Relaxed structures from a DFT study of the aqueous equilibrium [Ce(H2O)8]³⁺ + H2NSO3⁻ ⇌ [Ce(H2NSO3)(H2O)8]²⁺; ligand, in any protonation state: sulfamate

They can include metastable forms and fragments. Learned potentials proposed many of the starting structures.

A dissolved species (1 Ce, 18 H, 1 N, 11 O and 1 S atoms, charge +2, doublet), relaxed in B3LYP-D4 in a continuum of water:
32
pbc="F F F"
Ce 0.092 0.375 -0.363
O -1.821 -1.773 2.649
S -0.56 -2.49 2.438
N 0.5 -1.275 1.936
O -0.04 -3.103 3.65
O -0.588 -3.401 1.291
H 1.421 -1.681 1.742
H 0.61 -0.586 2.688
O -2.266 -0.066 0.545
O -0.236 1.613 1.921
O -0.566 2.8 -0.992
O -0.416 -2.048 -1.091
O -1.627 0.427 -2.321
O 1.382 0.914 -2.551
O 2.146 1.855 0.23
O 2.295 -1.034 -0.446
H -2.253 -0.673 1.323
H -2.838 -0.491 -0.113
H -1.097 1.436 2.334
H -0.19 2.579 1.838
H -1.493 3.033 -0.82
H -0.044 3.476 -0.531
H -1.251 -2.139 -1.575
H -0.509 -2.637 -0.304
H -1.527 -0.282 -2.977
H -1.618 1.249 -2.836
H 1.738 0.133 -3.005
H 0.858 1.38 -3.221
H 2.579 2.258 -0.539
H 2.038 2.574 0.872
H 3.068 -0.573 -0.809
H 2.214 -1.851 -0.964

A dissolved species (1 Ce, 16 H, 1 N, 10 O and 1 S atoms, charge +2, doublet), relaxed in B3LYP-D4 in a continuum of water:
29
pbc="F F F"
Ce -0.495 -0.402 0.204
O 0.826 0.568 -1.695
S 2.208 1.066 -1.88
N 2.187 2.543 -1.091
O 3.176 0.27 -1.131
O 2.528 1.259 -3.281
H 3.141 2.85 -0.877
H 1.732 3.256 -1.671
O -2.264 0.535 1.844
O 0.516 -0.574 2.583
O 1.71 -1.772 0.138
O -2.352 0.449 -1.355
O -1.526 -2.468 1.337
O 0.205 1.971 0.825
O -0.877 -2.199 -1.612
H -3.118 0.074 1.84
H -2.48 1.474 1.722
H 0.467 0.218 3.143
H 1.452 -0.83 2.578
H 1.649 -2.553 -0.434
H 2.392 -1.199 -0.279
H -2.613 1.375 -1.227
H -3.181 -0.055 -1.341
H -1.692 -2.425 2.292
H -2.328 -2.848 0.947
H 0.975 2.301 0.296
H 0.399 2.172 1.753
H -1.506 -1.972 -2.316
H -1.132 -3.086 -1.312

A dissolved species (1 Ce, 14 H, 1 N, 9 O and 1 S atoms, charge +2, doublet), relaxed in B3LYP-D4 in a continuum of water:
26
pbc="F F F"
Ce 0.393 -0.337 -0.123
O -0.022 1.005 2.051
S -0.078 2.382 1.488
N -1.624 2.92 1.441
O 0.321 2.24 0.069
O 0.663 3.355 2.255
H -2.234 2.241 0.976
H -1.973 3.163 2.372
O 2.218 -1.174 1.444
O 2.641 0.079 -1.268
O -0.064 0.587 -2.477
O 0.333 -2.397 -1.619
O -2.105 0.299 -0.207
O -0.854 -2.059 1.286
H -1.757 -2.304 1.026
H -0.322 1.523 -2.495
H 2.651 0.084 -2.239
H -0.404 -3.018 -1.506
H 2.771 -1.914 1.147
H -2.75 -0.277 0.232
H 0.425 -2.269 -2.577
H -2.47 0.479 -1.089
H 3.411 -0.446 -0.998
H 1.961 -1.388 2.356
H -0.733 0.124 -3.006
H -0.396 -2.898 1.458

A dissolved species (1 Ce, 18 H, 1 N, 11 O and 1 S atoms, charge +2, doublet), relaxed in B3LYP-D4 in a continuum of water:
32
pbc="F F F"
Ce 0.038 0.373 -0.363
O -1.73 -1.808 2.726
S -0.466 -2.499 2.456
N 0.549 -1.259 1.923
O 0.115 -3.114 3.639
O -0.525 -3.401 1.303
H 1.472 -1.643 1.698
H 0.666 -0.567 2.67
O -2.258 -0.101 0.659
O -0.27 1.654 1.9
O -0.664 2.781 -1.025
O -0.412 -2.06 -1.088
O -1.751 0.34 -2.253
O 1.246 0.919 -2.596
O 2.108 1.841 0.258
O 2.268 -0.988 -0.494
H -2.215 -0.713 1.434
H -2.859 -0.518 0.023
H -1.139 1.521 2.313
H -0.164 2.616 1.836
H -1.177 3.237 -0.338
H 0.089 3.367 -1.206
H -1.243 -2.166 -1.575
H -0.494 -2.647 -0.298
H -1.534 -0.185 -3.04
H -1.912 1.24 -2.583
H 1.772 0.183 -2.948
H 0.646 1.17 -3.316
H 2.691 2.028 -0.494
H 1.927 2.706 0.66
H 3.05 -0.526 -0.834
H 2.175 -1.78 -1.048

A dissolved species (1 Ce, 16 H, 1 N, 10 O and 1 S atoms, charge +2, doublet), relaxed in B3LYP-D4 in a continuum of water:
29
pbc="F F F"
Ce 0.161 -0.668 0.088
O 1.05 1.244 -1.196
S 0.597 2.576 -1.689
N 0.387 3.577 -0.397
O 1.605 3.205 -2.518
O -0.729 2.448 -2.297
H -0.241 3.138 0.286
H 1.285 3.8 0.04
O 1.704 -2.559 0.905
O -1.415 -2.674 -0.172
O -1.272 1.314 0.923
O -0.603 -1.369 2.463
O 1.286 -1.699 -1.979
O 1.767 0.541 1.651
O -1.555 -0.125 -1.75
H 1.011 -2.598 -2.222
H 2.041 -3.173 0.233
H 1.752 1.511 1.629
H -1.777 -3.081 0.631
H -1.416 0.804 -2.049
H -2.178 1.348 0.574
H -0.23 -0.843 3.188
H 1.793 0.299 2.591
H -2.485 -0.18 -1.482
H -1.361 1.393 1.886
H -2.166 -2.582 -0.78
H -1.563 -1.357 2.609
H 1.361 -3.119 1.62
H 1.191 -1.172 -2.788

A dissolved species (1 Ce, 16 H, 1 N, 10 O and 1 S atoms, charge +2, doublet), relaxed in B3LYP-D4 in a continuum of water:
29
pbc="F F F"
Ce 0.24 0.223 -0.08
O -3.226 -1.778 -0.233
S -1.907 -2.395 -0.155
N -1.256 -1.793 1.271
O -1.904 -3.843 -0.146
O -0.956 -1.825 -1.139
H -1.974 -1.645 1.986
H -0.527 -2.411 1.641
O 2.58 1.298 0.202
O 0.02 2.8 -0.131
O 1.839 -0.93 -1.734
O -0.404 1.004 -2.452
O 1.711 -1.432 1.258
O -2.26 0.836 0.137
O 0.033 0.942 2.377
H 2.755 2.081 -0.344
H 3.338 0.709 0.061
H 0.405 3.237 -0.908
H 0.398 3.26 0.636
H 1.399 -1.581 -2.305
H 2.34 -0.356 -2.335
H -1.243 1.49 -2.501
H -0.495 0.275 -3.087
H 2.631 -1.497 0.956
H 1.764 -1.264 2.213
H -2.523 1.568 -0.443
H -2.883 0.104 -0.053
H -0.709 1.54 2.559
H 0.815 1.381 2.749

A dissolved species (1 Ce, 16 H, 1 N, 10 O and 1 S atoms, charge +2, doublet), relaxed in B3LYP-D4 in a continuum of water:
29
pbc="F F F"
Ce 0.118 -0.695 0.025
O 1.267 1.147 -1.148
S 0.979 2.516 -1.667
N 0.595 3.496 -0.398
O 2.15 3.106 -2.283
O -0.224 2.483 -2.501
H -0.167 3.081 0.15
H 1.41 3.658 0.199
O 2.302 -1.958 0.523
O -2.099 -2.066 -0.101
O -1.34 1.316 0.709
O -0.53 -1.511 2.38
O 0.515 -2.458 -1.792
O 1.496 0.628 1.784
O -1.264 -0.003 -2.031
H -0.212 -2.576 -2.423
H 2.31 -2.918 0.385
H 1.366 1.589 1.813
H -2.002 -3.029 -0.023
H -1.054 0.916 -2.316
H -2.197 1.386 0.259
H -0.445 -0.907 3.135
H 1.497 0.341 2.711
H -2.227 -0.041 -1.918
H -1.53 1.423 1.654
H -2.796 -1.828 0.532
H -1.402 -1.926 2.474
H 2.699 -1.816 1.397
H 0.785 -3.353 -1.531

A dissolved species (1 Ce, 18 H, 1 N, 11 O and 1 S atoms, charge +2, doublet), relaxed in B3LYP-D4 in a continuum of water:
32
pbc="F F F"
Ce 0.595 -0.052 -0.241
O -0.981 0.078 1.783
S -2.337 0.593 2.058
N -3.316 -0.405 1.133
O -2.693 0.479 3.46
O -2.553 1.921 1.487
H -3.34 -1.352 1.526
H -4.271 -0.036 1.101
O -0.619 2.243 -0.477
O -0.171 -2.463 0.44
O 0.545 0.789 -2.726
O -1.744 -0.525 -1.199
O 1.527 -1.851 -1.875
O 1.618 1.555 1.546
O 2.327 -1.299 1.229
O 2.909 0.851 -1.015
H -0.03 2.985 -0.27
H -1.347 2.297 0.184
H -0.894 -2.769 -0.131
H -0.561 -2.414 1.327
H 0.305 0.109 -3.375
H -0.128 1.482 -2.82
H -2.434 -0.516 -0.487
H -2.03 0.132 -1.853
H 1.758 -2.695 -1.455
H 2.318 -1.586 -2.37
H 0.947 1.977 2.105
H 2.137 2.285 1.172
H 2.581 -2.188 0.935
H 3.161 -0.834 1.402
H 3.684 0.423 -0.618
H 3.038 0.787 -1.975

A dissolved species (1 Ce, 16 H, 1 N, 10 O and 1 S atoms, charge +2, doublet), relaxed in B3LYP-D4 in a continuum of water:
29
pbc="F F F"
Ce 0.27 -0.109 -0.207
O -0.886 2.166 0.118
S -2.024 2.014 1.058
N -1.593 0.581 1.824
O -2.107 3.097 2.015
O -3.269 1.69 0.372
H -0.99 0.753 2.634
H -2.415 0.045 2.116
O 0.278 -2.176 -1.766
O 2.057 1.737 -0.553
O 0.011 0.683 -2.66
O -2.179 -0.596 -0.902
O -0.014 -2.138 1.339
O 2.604 -1.183 -0.244
O 1.385 0.513 2.055
H -0.135 -2.012 -2.629
H -0.174 -2.958 -1.41
H 2.736 1.549 -1.22
H 1.685 2.598 -0.801
H 0.834 0.696 -3.174
H -0.339 1.587 -2.722
H -2.826 0.103 -0.674
H -2.272 -0.741 -1.856
H 0.672 -2.817 1.235
H -0.858 -2.613 1.274
H 3.146 -1.037 0.548
H 2.646 -2.137 -0.418
H 1.499 -0.216 2.686
H 2.261 0.92 1.963

A dissolved species (1 Ce, 18 H, 1 N, 11 O and 1 S atoms, charge +2, doublet), relaxed in B3LYP-D4 in a continuum of water:
32
pbc="F F F"
Ce 0.633 -0.013 -0.213
O -0.952 0.056 1.802
S -2.345 0.476 2.054
N -3.236 -0.568 1.092
O -2.722 0.315 3.446
O -2.635 1.797 1.5
H -3.189 -1.524 1.458
H -4.217 -0.274 1.062
O -0.666 2.244 -0.394
O -0.115 -2.442 0.433
O 0.633 0.916 -2.663
O -1.663 -0.526 -1.25
O 1.623 -1.807 -1.825
O 1.627 1.607 1.58
O 2.336 -1.237 1.316
O 2.988 0.823 -0.942
H -0.107 2.998 -0.151
H -1.412 2.255 0.249
H -0.828 -2.756 -0.146
H -0.511 -2.412 1.319
H 0.409 0.257 -3.339
H -0.032 1.616 -2.76
H -2.354 -0.574 -0.539
H -1.965 0.159 -1.866
H 1.921 -1.502 -2.696
H 1.05 -2.57 -2.002
H 0.938 2.007 2.134
H 2.124 2.354 1.21
H 2.692 -2.075 0.981
H 3.108 -0.715 1.583
H 3.733 0.354 -0.533
H 3.136 0.76 -1.899

A dissolved species (1 Ce, 18 H, 1 N, 11 O and 1 S atoms, charge +2, doublet), relaxed in B3LYP-D4 in a continuum of water:
32
pbc="F F F"
Ce -0.125 -0.068 -0.608
O -1.026 -0.283 1.805
S -0.513 -0.621 3.146
N 0.554 0.631 3.468
O 0.334 -1.812 3.13
O -1.563 -0.647 4.147
H 0.043 1.5 3.657
H 1.134 0.407 4.282
O -1.197 2.161 0.289
O 1.03 -2.11 0.479
O -0.156 -1.158 -2.953
O -1.77 -2.089 -0.539
O -2.364 0.572 -1.783
O 0.498 1.944 -2.125
O 2.256 -0.339 -1.683
O 1.693 0.946 0.91
H -1.299 2.126 1.253
H -0.674 2.959 0.113
H 1.992 -2.081 0.361
H 0.882 -2.15 1.451
H -1.036 -1.429 -3.26
H 0.208 -0.613 -3.669
H -1.355 -2.903 -0.211
H -2.201 -2.34 -1.372
H -2.385 0.543 -2.752
H -2.603 1.481 -1.542
H -0.219 2.338 -2.647
H 1.185 1.701 -2.766
H 2.959 -0.284 -1.016
H 2.399 -1.184 -2.137
H 1.421 0.93 1.863
H 1.899 1.872 0.709

A dissolved species (1 Ce, 16 H, 1 N, 10 O and 1 S atoms, charge +2, doublet), relaxed in B3LYP-D4 in a continuum of water:
29
pbc="F F F"
Ce 0.186 0.36 -0.551
O -1.706 -0.99 0.363
S -1.909 -2.141 1.272
N -1.447 -1.528 2.759
O -0.955 -3.216 1.017
O -3.296 -2.561 1.311
H -1.342 -2.287 3.439
H -2.144 -0.863 3.109
O 0.112 -0.659 -2.894
O 0.752 0.032 1.934
O -0.294 2.531 0.725
O 1.109 -2.045 -0.419
O -1.964 1.307 -1.627
O 0.892 2.283 -2.121
O 2.726 0.558 -0.391
H -0.023 -0.059 -3.645
H 1.551 2.069 -2.8
H -1.912 2.238 -1.898
H 1.604 -0.402 2.094
H 0.229 2.686 1.528
H 1.967 -2.118 0.027
H 3.176 0.052 0.305
H 3.111 1.448 -0.358
H 0.494 -2.622 0.089
H -2.753 1.246 -1.065
H 1.226 3.081 -1.681
H 0.072 -0.534 2.383
H 0.842 -1.244 -3.151
H -0.303 3.376 0.248

A dissolved species (1 Ce, 18 H, 1 N, 11 O and 1 S atoms, charge +2, doublet), relaxed in B3LYP-D4 in a continuum of water:
32
pbc="F F F"
Ce 0.122 0.336 -0.344
O -1.465 -2.889 3.607
S -0.801 -2.618 2.342
N -0.853 -0.957 2.034
O -1.495 -3.202 1.19
O 0.635 -2.906 2.365
H -0.366 -0.457 2.785
H -1.83 -0.644 2.041
O -0.603 -2.015 -1.092
O 2.219 1.768 0.294
O -0.04 2.716 -1.371
O -1.016 0.373 -2.679
O -2.426 0.584 -0.103
O 1.915 -0.101 -2.142
O 1.929 -1.164 0.703
O -0.332 1.942 1.665
H -0.95 -2.555 -0.341
H 0.117 -2.537 -1.479
H 2.953 1.199 0.578
H 2.585 2.327 -0.41
H -0.912 2.949 -1.73
H 0.17 3.421 -0.738
H -0.603 0.918 -3.367
H -1.087 -0.517 -3.059
H -2.851 0.797 -0.949
H -2.8 1.205 0.542
H 1.658 0.136 -3.047
H 2.778 0.319 -1.997
H 2.49 -1.601 0.044
H 1.583 -1.882 1.284
H 0.409 2.565 1.741
H -1.131 2.491 1.634

A dissolved species (1 Ce, 14 H, 1 N, 9 O and 1 S atoms, charge +2, doublet), relaxed in B3LYP-D4 in a continuum of water:
26
pbc="F F F"
Ce 0.299 -0.599 -0.336
O 0.446 0.623 1.817
S -0.321 1.658 2.55
N -0.096 3.023 1.608
O -1.759 1.412 2.492
O 0.206 1.876 3.882
H 0.853 3.392 1.73
H -0.771 3.75 1.863
O -2.018 -0.626 0.659
O -0.048 1.823 -0.938
O 2.211 -1.766 0.885
O -0.315 -3.055 -0.589
O -1.035 -0.596 -2.53
O 2.091 -0.78 -2.121
H -0.792 2.039 -1.522
H 2.745 -2.426 0.414
H -1.781 0.022 -2.587
H -1.249 -3.271 -0.744
H 1.851 -0.873 -3.057
H -2.151 0.091 1.321
H 2.846 -1.2 1.354
H -0.142 2.402 -0.137
H -2.756 -0.562 0.033
H 2.884 -1.323 -1.99
H -1.384 -1.454 -2.821
H 0.185 -3.581 -1.234

A dissolved species (1 Ce, 18 H, 1 N, 11 O and 1 S atoms, charge +2, doublet), relaxed in B3LYP-D4 in a continuum of water:
32
pbc="F F F"
Ce -0.082 -0.573 0.536
O -0.299 1.294 -3.257
S 0.596 1.92 -2.274
N 0.52 3.561 -2.376
O 2.001 1.584 -2.494
O 0.146 1.617 -0.903
H 0.921 3.896 -3.255
H -0.44 3.9 -2.274
O 1.811 -1.438 2.095
O -2.25 -2.026 0.646
O 1.002 1.445 1.755
O -0.979 -0.716 2.976
O 0.451 -3.073 0.091
O 2.152 -0.648 -0.786
O -0.946 -1.007 -1.842
O -2.096 1.048 0.689
H -0.808 -0.288 -2.499
H 1.637 -2.276 2.552
H 2.084 -0.817 2.789
H -2.861 -1.89 -0.096
H -2.784 -1.901 1.446
H 0.904 2.207 1.16
H 0.622 1.723 2.604
H -0.283 -0.626 3.647
H -1.644 -0.048 3.206
H -0.282 -3.572 -0.303
H 1.215 -3.232 -0.487
H 2.335 0.106 -1.386
H 2.917 -0.715 -0.195
H -0.638 -1.823 -2.266
H -2.962 0.651 0.503
H -1.96 1.717 -0.003

A dissolved species with 12 outer waters (1 Ce, 42 H, 1 N, 23 O and 1 S atoms, charge +2, doublet), relaxed in B3LYP-D4 in a continuum of water:
68
pbc="F F F"
Ce -0.511 0.191 0.769
O -1.953 1.061 2.688
S -3.213 1.792 2.907
N -4.376 0.679 2.439
O -3.403 2.147 4.303
O -3.386 2.905 1.977
H -4.44 -0.078 3.126
H -5.292 1.129 2.355
O -1.707 2.315 -0.17
O -1.429 -1.91 2.047
O -0.779 0.014 -1.82
O -3.046 -0.429 0.193
O 0.709 -2.04 -0.008
O 0.582 2.344 1.774
O 0.903 -0.448 2.815
O 1.813 0.714 -0.404
H -1.212 2.986 -0.712
H -2.23 2.784 0.513
H -0.736 -2.463 2.436
H -1.937 -2.508 1.442
H -0.682 -0.809 -2.356
H -1.656 0.374 -2.08
H -3.635 -0.107 0.92
H -3.348 0.038 -0.614
H 1.462 -1.844 -0.586
H 0.167 -2.706 -0.512
H 0.933 2.918 1.062
H 1.376 2.144 2.317
H 1.29 -1.35 2.784
H 1.644 0.163 3.032
H 2.648 0.475 0.082
H 1.896 0.313 -1.282
O 4.489 -2.324 1.737
H 3.579 -2.659 1.929
H 4.834 -2.905 1.041
O 0.79 1.614 -3.451
H 1.565 1.937 -2.966
H 0.268 1.103 -2.787
O -3.276 1.151 -2.051
H -2.898 1.846 -1.466
H -3.841 1.59 -2.702
O -0.362 3.94 -1.854
H -0.24 3.338 -2.61
H 0.516 3.916 -1.404
O -2.925 -3.19 0.144
H -2.227 -3.425 -0.506
H -3.118 -2.241 -0.023
O 1.881 -2.965 2.253
H 1.566 -3.815 2.596
H 1.411 -2.811 1.396
O 1.907 3.456 -0.442
H 2.025 2.483 -0.556
H 2.794 3.843 -0.416
O 2.857 1.441 3.054
H 3.398 1.658 3.828
H 3.463 1.074 2.364
O 1.471 -0.703 -4.83
H 1.332 0.166 -4.379
H 2.379 -0.963 -4.612
O -0.742 -3.74 -1.504
H -0.41 -4.638 -1.652
H -0.643 -3.258 -2.362
O 4.083 0.224 0.968
H 4.887 0.569 0.552
H 4.28 -0.723 1.211
O -0.526 -2.066 -3.609
H -1.268 -2.046 -4.232
H 0.245 -1.668 -4.095

A dissolved species with 12 outer waters (1 Ce, 42 H, 1 N, 23 O and 1 S atoms, charge +2, doublet), relaxed in B3LYP-D4 in a continuum of water:
68
pbc="F F F"
Ce 0.008 -0.278 -0.07
O -1.629 0.172 1.881
S -2.93 0.808 2.117
N -3.976 -0.12 1.22
O -3.303 0.779 3.528
O -3.016 2.152 1.536
H -4.005 -1.076 1.608
H -4.915 0.288 1.203
O -1.178 2.034 -0.576
O -1.112 -2.483 0.714
O 0.137 0.364 -2.58
O -2.411 -0.672 -1.134
O 0.857 -2.381 -1.394
O 0.957 1.426 1.61
O 1.5 -1.451 1.685
O 2.447 0.255 -0.795
H -0.567 2.819 -0.56
H -1.855 2.22 0.107
H -0.503 -3.219 0.901
H -1.858 -2.561 1.357
H 0.558 -0.091 -3.34
H -0.697 0.736 -2.929
H -3.078 -0.543 -0.419
H -2.609 0.017 -1.804
H 1.61 -2.173 -1.993
H 0.083 -2.639 -1.956
H 0.392 2.191 1.861
H 1.879 1.754 1.674
H 1.593 -2.408 1.485
H 2.411 -1.085 1.708
H 3.08 0.032 -0.072
H 2.72 -0.293 -1.568
O -3.244 -2.723 2.401
H -3.053 -2.471 3.339
H -3.662 -3.596 2.437
O 3.555 2.459 1.717
H 3.482 2.838 0.809
H 3.783 3.189 2.312
O 2.977 -1.46 -2.866
H 3.802 -1.925 -3.07
H 2.548 -1.237 -3.725
O -2.407 1.462 -2.888
H -2.98 2.06 -3.391
H -2.083 1.957 -2.097
O 0.435 4.184 -0.365
H 0.287 4.197 0.601
H 1.334 3.807 -0.502
O -0.606 3.646 2.236
H -0.567 4.007 3.135
H -1.522 3.325 2.12
O -2.742 -1.636 4.86
H -1.806 -1.667 5.112
H -2.881 -0.728 4.512
O 2.876 2.964 -0.868
H 2.724 1.994 -0.995
H 3.437 3.251 -1.604
O 3.966 -0.202 1.442
H 4.018 0.753 1.68
H 4.873 -0.543 1.44
O 1.305 -0.749 -4.878
H 0.842 -1.465 -5.342
H 1.518 -0.095 -5.563
O 1.277 -4.021 0.712
H 1.811 -4.826 0.652
H 1.259 -3.616 -0.189
O -1.538 -2.89 -2.58
H -1.968 -2.156 -2.085
H -1.644 -2.659 -3.515

A dissolved species with 12 outer waters (1 Ce, 40 H, 1 N, 22 O and 1 S atoms, charge +2, doublet), relaxed in B3LYP-D4 in a continuum of water:
65
pbc="F F F"
Ce -0.841 -0.555 -0.261
O -2.94 -1.398 0.834
S -3.358 -2.288 1.938
N -2.718 -1.523 3.273
O -2.685 -3.584 1.885
O -4.804 -2.377 2.05
H -2.908 -2.048 4.13
H -3.072 -0.553 3.34
O -0.914 -1.433 -2.583
O -0.202 -0.902 2.31
O -1.076 1.683 1.036
O -0.585 -3.074 0.056
O -2.85 0.632 -1.323
O 0.394 1.378 -1.639
O 1.683 -0.869 -0.048
H -1.314 -0.821 -3.24
H 1.291 1.321 -2.054
H -2.812 0.563 -2.304
H 0.091 -0.049 2.67
H -0.127 1.86 1.246
H 0.306 -3.317 0.403
H 1.876 -1.728 0.401
H 2.254 -0.882 -0.857
H -1.235 -3.434 0.695
H -2.81 1.597 -1.133
H 0.508 2.075 -0.973
H -1.045 -1.119 2.794
H -0.088 -1.813 -2.988
H -1.388 2.397 0.435
O -3.162 1.334 2.882
H -2.383 1.491 2.305
H -3.083 1.984 3.595
O -2.274 3.312 -0.85
H -1.918 3.418 -1.761
H -2.915 4.027 -0.718
O -1.142 2.872 -3.352
H -0.62 3.477 -3.9
H -0.489 2.35 -2.825
O 1.682 1.614 1.348
H 1.847 1.456 2.307
H 1.771 0.731 0.926
O -2.286 0.475 -4.032
H -2.894 0.413 -4.784
H -1.913 1.388 -4.039
O 3.24 -1 -2.273
H 3.283 -0.031 -2.479
H 4.154 -1.297 -2.151
O 2.955 1.638 -2.541
H 3.116 2.196 -3.317
H 3.241 2.163 -1.745
O 1.349 -2.437 -3.638
H 1.461 -3.375 -3.418
H 2.09 -1.972 -3.179
O 1.471 -2.715 3.614
H 2.179 -2.235 4.07
H 0.893 -2.017 3.227
O 1.984 1.08 4.039
H 1.15 1.203 4.52
H 2.209 0.147 4.18
O 1.954 -3.364 1.042
H 1.926 -3.269 2.028
H 2.649 -4.006 0.833
O 3.554 2.876 -0.215
H 2.886 2.5 0.411
H 3.405 3.834 -0.204

A dissolved species with 12 outer waters (1 Ce, 40 H, 1 N, 22 O and 1 S atoms, charge +2, doublet), relaxed in B3LYP-D4 in a continuum of water:
65
pbc="F F F"
Ce -0.193 -0.501 0.244
O -2.063 -1.824 1.337
S -2.252 -2.9 2.329
N -1.699 -2.204 3.748
O -1.345 -4.024 2.105
O -3.647 -3.275 2.47
H -1.596 -2.915 4.478
H -2.354 -1.486 4.075
O -0.497 -1.668 -1.952
O 0.541 -0.788 2.754
O -0.774 1.624 1.461
O 0.714 -2.999 0.551
O -2.446 0.165 -0.724
O 0.528 1.409 -1.376
O 2.414 -0.382 0.186
H -0.658 -1.171 -2.797
H 1.001 1.095 -2.188
H -2.349 0.995 -1.247
H 1.333 -1.373 2.75
H -0.045 2.168 1.845
H 1.5 -2.943 1.138
H 2.75 -0.734 -0.676
H 2.641 0.578 0.205
H 0.047 -3.514 1.057
H -3.106 0.384 -0.022
H 1.209 1.912 -0.871
H -0.166 -1.288 3.235
H 0.148 -2.378 -2.16
H -1.437 2.262 1.108
O 1.846 0.481 -3.571
H 2.456 1.075 -4.033
H 2.4 -0.24 -3.18
O 3.155 -1.478 -2.209
H 2.658 -2.333 -2.2
H 4.084 -1.704 -2.367
O -2.718 3.293 0.437
H -2.739 4.244 0.62
H -2.516 3.193 -0.523
O 2.558 2.357 0.21
H 2.213 2.696 1.074
H 3.293 2.934 -0.044
O -0.689 -0.363 -4.305
H -1.295 0.4 -4.42
H 0.209 0.021 -4.202
O -1.871 2.538 -2.031
H -2.082 2.388 -2.979
H -0.935 2.255 -1.899
O 2.801 -2.201 2.139
H 2.973 -1.493 1.474
H 3.652 -2.464 2.517
O 1.482 -3.59 -1.967
H 1.249 -3.605 -1.006
H 1.511 -4.51 -2.269
O 1.338 3.017 2.53
H 1.514 2.428 3.311
H 1.221 3.914 2.876
O -2.442 1.836 -4.652
H -3.367 1.591 -4.815
H -2.207 2.43 -5.384
O 1.677 1.127 4.408
H 1.213 0.431 3.883
H 1.142 1.241 5.209
O -4.219 1.086 1.18
H -3.955 0.809 2.071
H -3.806 1.97 1.056
